First-principles data

formula  space group  method  cell volume per atom [Å^3/atom]
PdSr2  No. 12  r2SCAN+rVV10  35.6
InF4  No. 12  r2SCAN+rVV10  15.6